Relaxed structures from a DFT study of a free-standing (010) film of 6 cation layers cut from polar orthorhombic (Pca21) Hf0.5Zr0.5O2; polar axis c, Hf and Zr in alternate planes, at +1.5% biaxial strain, bare

They can include metastable forms, forms that only their symmetry keeps from distorting, and reference structures, such as a clean host or a free molecule. Many lattices were held, and may come from another functional. Learned potentials proposed many of the starting structures, and made any amorphous part.

A film (6 Hf, 24 O and 6 Zr atoms), relaxed in r2SCAN+rVV10:
36
Lattice="5.1374 0 0 -0.0191 5.3268 0 0 0 28.2" pbc="T T F"
O 2.673 0.873 7.006
O 0.111 1.757 6.999
Hf 1.047 0.371 8.049
Zr 3.607 2.3 7.959
O 2.311 3.933 8.768
O 4.902 4.102 8.761
O 4.782 1.318 9.433
O 2.2 1.395 9.435
Hf 0.949 2.94 10.193
Zr 3.516 5.079 10.2
O 4.252 3.433 11.17
O 1.666 4.567 11.192
O 3.628 0.76 12.002
O 1.064 1.912 11.978
Hf 1.805 0.249 12.978
Zr 4.364 2.457 12.977
O 0.482 4.025 13.828
O 3.03 4.015 13.825
O 0.492 1.362 14.372
O 3.04 1.352 14.375
Hf 1.796 2.913 15.222
Zr 4.355 5.12 15.223
O 3.618 3.424 16.198
O 1.055 4.576 16.222
O 4.262 0.77 17.03
O 1.676 1.904 17.008
Hf 0.959 0.277 18.007
Zr 3.526 2.416 18
O 4.772 3.982 18.767
O 2.191 4.059 18.765
O 2.321 1.27 19.432
O 4.912 1.439 19.439
Hf 1.038 3.035 20.151
Zr 3.598 4.964 20.241
O 2.663 3.537 21.194
O 0.102 4.421 21.201

A film (6 Hf, 24 O and 6 Zr atoms), relaxed in r2SCAN+rVV10:
36
Lattice="5.1374 0 0 -0.0191 5.3268 0 0 0 29.2" pbc="T T F"
O 3.026 2.363 7.008
O 0.477 5.043 7.019
Zr 4.379 3.734 7.83
Hf 1.814 1.078 7.866
O 2.895 4.876 8.625
O 0.318 2.188 8.659
O 2.55 1.786 9.751
O -0.01 4.434 9.752
Zr 3.631 0.262 10.568
Hf 1.04 2.924 10.583
O 5.12 1.42 11.438
O 2.518 4.095 11.419
O 2.752 1.115 12.398
O 0.192 3.767 12.409
Zr 4.256 2.255 13.281
Hf 1.683 4.936 13.257
O 2.781 3.471 14.117
O 0.212 0.752 14.156
O 2.58 0.529 15.044
O 0 3.151 15.086
Hf 1.146 1.642 15.938
Zr 3.709 4.335 15.931
O 4.833 0.555 16.833
O 2.277 3.165 16.778
O 2.046 0.803 17.757
O 4.604 3.518 17.78
Zr 3.135 2.311 18.613
Hf 0.538 4.998 18.636
O 2.039 3.823 19.433
O 4.659 1.194 19.469
O 2.404 1.588 20.559
O 4.964 4.267 20.555
Hf 1.313 3.127 21.325
Zr 3.896 0.473 21.379
O 5.13 1.783 22.192
O 2.529 4.408 22.182
